Q: What does r2SCAN+U shifted to the HSE06 gap give for Rb2VO(P2O7) in Pnma?
A: The energy at which direct absorption first reaches 1 per micrometre is 4.58 eV, the computed excess of the optical onset over the energy gap is 0.13 eV, the energy at which direct absorption first reaches 10 per micrometre is 6.92 eV, the direct absorption coefficient at 589 nm is 0.00 per μm and the theoretical maximum power conversion efficiency of a 0.5 μm thick solar cell from direct absorption is 0.0 %.

Q: What does r2SCAN+rVV10 shifted to the HSE06 gap give for LaPuH2I4 in P-6m2?
A: The energy at which direct absorption first reaches 1 per micrometre is 2.88 eV, the computed excess of the optical onset over the energy gap is 0.19 eV, the energy at which direct absorption first reaches 10 per micrometre is 2.88 eV, the direct absorption coefficient at 589 nm is 0.00 per μm and the theoretical maximum power conversion efficiency of a 0.5 μm thick solar cell from direct absorption is 4.5 %.

Q: What does r2SCAN shifted to the HSE06 gap give for GaSbO4 in P21/c?
A: The energy at which direct absorption first reaches 1 per micrometre is 3.78 eV, the computed excess of the optical onset over the energy gap is 0.68 eV, the energy at which direct absorption first reaches 10 per micrometre is 5.21 eV, the direct absorption coefficient at 589 nm is 0.00 per μm and the theoretical maximum power conversion efficiency of a 0.5 μm thick solar cell from direct absorption is 0.4 %.

Q: What does r2SCAN shifted to the HSE06 gap give for Na3Pr(BO3)2 in P2_1/c (remark: 4f levels left out)?
A: The energy at which direct absorption first reaches 1 per micrometre is 6.31 eV, the computed excess of the optical onset over the energy gap is 0.71 eV, the energy at which direct absorption first reaches 10 per micrometre is 7.12 eV, the direct absorption coefficient at 589 nm is 0.00 per μm and the theoretical maximum power conversion efficiency of a 0.5 μm thick solar cell from direct absorption is 0.0 %.

Q: What does r2SCAN+U shifted to the HSE06 gap give for LiCrPO4 in P2_1/m?
A: The energy at which direct absorption first reaches 1 per micrometre is 4.30 eV, the computed excess of the optical onset over the energy gap is 0.07 eV, the energy at which direct absorption first reaches 10 per micrometre is 4.40 eV, the direct absorption coefficient at 589 nm is 0.00 per μm and the theoretical maximum power conversion efficiency of a 0.5 μm thick solar cell from direct absorption is 0.0 %.

Q: What does r2SCAN shifted to the HSE06 gap give for Rb3PO3S in R3c?
A: The energy at which direct absorption first reaches 1 per micrometre is 4.94 eV, the computed excess of the optical onset over the energy gap is 0.27 eV, the energy at which direct absorption first reaches 10 per micrometre is 6.01 eV, the direct absorption coefficient at 589 nm is 0.00 per μm and the theoretical maximum power conversion efficiency of a 0.5 μm thick solar cell from direct absorption is 0.0 %.

Task: estimate the r2SCAN+rVV10 shifted to the HSE06 gap result for Cs2Pb2Cl5F in Amm2.
Answer: energy at which direct absorption first reaches 1 per micrometre 3.30 eV, computed excess of the optical onset over the energy gap 0.11 eV, energy at which direct absorption first reaches 10 per micrometre 3.70 eV, direct absorption coefficient at 589 nm 0.00 per μm and theoretical maximum power conversion efficiency of a 0.5 μm thick solar cell from direct absorption 2.1 %

Q: What does r2SCAN+rVV10 shifted to the HSE06 gap give for C16H10Br2O3 in P-1?
A: The energy at which direct absorption first reaches 1 per micrometre is 3.42 eV, the computed excess of the optical onset over the energy gap is 0.02 eV, the energy at which direct absorption first reaches 10 per micrometre is 3.42 eV, the direct absorption coefficient at 589 nm is 0.00 per μm and the theoretical maximum power conversion efficiency of a 0.5 μm thick solar cell from direct absorption is 1.6 %.